Within HSE06, a regular Si-Si bond with added H and OH near the interface of nitrided SiO2 on Si(001) (1.2 Å into the Si from interface 1) (remark: one site in one model; one charge is only metastable; a lower structure may be missing; includes a wider rearrangement of the stack; this method missed its lab check) is found to have a +2/0 trap level above the silicon valence band edge of -0.52 eV and a +1/0 trap level above the silicon valence band edge of -2.06 eV.